According to DFT-PBEsol, Fe₈Hg (I4/mmm) has a DOS near EF (about ±0.2 eV) of 0.815 states/eV per atom, a near-EF spin polarization of -16.30 % and a highest spin moment of any atom of 2.469 μB.
According to DFT-HSE06, TiHfN₂ (R3̄m) has a DOS near EF (about ±0.2 eV) of 0.308 states/eV per atom and a mean carrier speed at the Fermi energy of 7.926 10⁵ m/s.
At the SCAN+rVV10 level, V₂CoNi₂Si₄ (P3m1) shows a ΔHf of -0.22 eV/atom.
According to TM, Ga8N3As4Sb (P3m1) (remark: doubtful: it includes the strain energy of another functional's geometry) has a ΔHf of -0.02 eV/atom.